First-principles data

Task: estimate the r2SCAN+rVV10 result for Mg-substituted polar orthorhombic HfO2 with Mg on 3.12% of cation sites, having compensating vacancies on 1.56% and uncompensated vacancies on 3.12% of its O sites (fully relaxed, single Hf31MgO61 SQS) (remark: not checked against measurements).
Answer: unit-cell parameter a 5.221 Å, b-axis lattice constant 5.010 Å and c 5.040 Å

Q: What does r2SCAN+rVV10 give for sphalerite-type ZnS with Ca occupying 4.17% of the cation sublattice (fully relaxed, single Zn46Ca2S48 SQS) (remark: not checked against measurements)?
A: The unit-cell parameter a is 5.404 Å.

Task: estimate the DFT (LDA) result for Ruddlesden-Popper Sr4Zr3O10 ((001) film at -2% biaxial strain, space group P21/c, the ideal Ruddlesden-Popper cell's axes a ≤ b) (remark: not checked against measurements; the Ruddlesden-Popper cell can't hold tilts that may lower it).
Answer: cell parameter a 3.984 Å, b-axis length 3.984 Å, lattice constant c 29.280 Å, volume per f.u. 232.36 Å^3, average M–X–M angle between connected octahedra 154.0 deg and largest cell-angle deviation Δθ_max from 90° 0.3 deg

Q: What does DFT (LDA) give for polar orthorhombic (Pca21) ZrO2 with Al on 12.5% of the cation sites and compensating vacancies on 3.12% of the O sites ((111) film at 0% biaxial strain, one quasi-random Zr28Al4O62 cell) (remark: not checked against measurements; the polar phase is strongly distorted)?
A: The unit-cell parameter a is 5.168 Å, the b-axis lattice constant is 4.967 Å and the c is 5.022 Å.